| formula | space group | system | method | result |
|---|---|---|---|---|
| TlPbTe2Cl2 | #99 | wavelength: 1550, thickness: 10 | r²SCAN | colour coordinate a* 15; b* 23; CIELAB chroma C*ab 28; flat-surface solar absorptance 44 %; visible light transmittance of a film 10 nm thick 85 %; photon-energy span of the hyperbolic band 1.99 eV |
| Ta2NbPd2 | #139 | wavelength: 633, thickness: 10 | r²SCAN | colour coordinate a* 3; b* -3; CIELAB chroma C*ab 4; flat-surface solar absorptance 40 %; visible light transmittance of a 10 nm thick film 22 %; photon-energy span of the hyperbolic band 0.00 eV |
| RuOsAl2 | #225 | wavelength: 633, thickness: 10 | PBEsol | colour coordinate a* 32; b* -5; CIELAB chroma C*ab 33; flat-surface solar absorptance 30 %; visible light transmittance of a film 10 nm thick 64 %; photon-energy span of the hyperbolic band 0.00 eV |
| KBi | #51 | wavelength: 1550, thickness: 10 | r²SCAN | colour coordinate a* -1; b* 1; CIELAB chroma C*ab 1; flat-surface solar absorptance 53 %; visible light transmittance of a film 10 nm thick 41 %; photon-energy span of the hyperbolic band 0.93 eV |
| Li2PtSb | #216 | wavelength: 633, thickness: 10 | PBEsol | colour coordinate a* 7; b* -18; CIELAB chroma C*ab 20; flat-surface solar absorptance 41 %; visible light transmittance of a film 10 nm thick 70 %; photon-energy span of the hyperbolic band 0.00 eV |
| LiAuZn2 | #225 | wavelength: 633, thickness: 10 | r²SCAN | colour coordinate a* 3; b* 21; CIELAB chroma C*ab 22; flat-surface solar absorptance 20 %; visible light transmittance of a 10 nm thick film 45 %; photon-energy span of the hyperbolic band 0.00 eV |
| Li3Sn | Fm-3m | wavelength: 800, thickness: 10 | PBEsol | colour coordinate a* 24; b* -44; CIELAB chroma C*ab 50; flat-surface solar absorptance 35 %; visible light transmittance of a film 10 nm thick 86 %; photon-energy span of the hyperbolic band 0.00 eV |
| RaAc2Te3S3 | #59 | wavelength: 1064, thickness: 10 | r²SCAN | colour coordinate a* -6; b* 55; CIELAB chroma C*ab 55; flat-surface solar absorptance 42 %; visible light transmittance of a film 10 nm thick 89 %; photon-energy span of the hyperbolic band 2.22 eV |
| Ca7NiGe | #187 | wavelength: 633, thickness: 10 | PBEsol | colour coordinate a* -1; b* 9; CIELAB chroma C*ab 9; flat-surface solar absorptance 31 %; visible light transmittance of a film 10 nm thick 60 %; photon-energy span of the hyperbolic band 0.00 eV |
| BaMgTa2O6 | #225 | wavelength: 633, thickness: 200 | PBEsol | colour coordinate a* 18; b* 104.0; CIELAB chroma C*ab 106.0; flat-surface solar absorptance 31 %; visible light transmittance of a film 200 nm thick 9 %; photon-energy span of the hyperbolic band 0.00 eV |
| BaCu2P2 | I4/mmm | wavelength: 800, thickness: 10 | PBEsol | colour coordinate a* 2; b* -3; CIELAB chroma C*ab 3; flat-surface solar absorptance 48 %; visible light transmittance of a film 10 nm thick 59 %; photon-energy span of the hyperbolic band 0.00 eV |
| CsCl-type PdAl | - | wavelength: 633, thickness: 10 | PBEsol | colour coordinate a* 43; b* -2; CIELAB chroma C*ab 43; flat-surface solar absorptance 27 %; visible light transmittance of a film 10 nm thick 70 %; photon-energy span of the hyperbolic band 0.00 eV |
| Dy2ZrS4 | #65 | wavelength: 555, thickness: 200 | PBEsol | colour coordinate a* 9; b* -17; CIELAB chroma C*ab 20; flat-surface solar absorptance 60 %; visible light transmittance of a film 200 nm thick 3 %; photon-energy span of the hyperbolic band 0.21 eV |
| Sr2NbO4 | #123 | wavelength: 633, thickness: 10 | r2SCAN+rVV10 | colour coordinate a* 48; b* -8; CIELAB chroma C*ab 49; flat-surface solar absorptance 51 %; visible light transmittance of a film 10 nm thick 97 %; photon-energy span of the hyperbolic band 0.65 eV |
| K4Cd6As5 | #139 | wavelength: 1550, thickness: 10 | r²SCAN | colour coordinate a* 1; b* -2; CIELAB chroma C*ab 2; flat-surface solar absorptance 66 %; visible light transmittance of a film 10 nm thick 39 %; photon-energy span of the hyperbolic band 0.49 eV |
| LiSnSb | #216 | wavelength: 250, thickness: 10 | r²SCAN | colour coordinate a* 0.00; b* 1; CIELAB chroma C*ab 1; flat-surface solar absorptance 13 %; visible light transmittance of a 10 nm thick film 20 %; photon-energy span of the hyperbolic band 0.00 eV |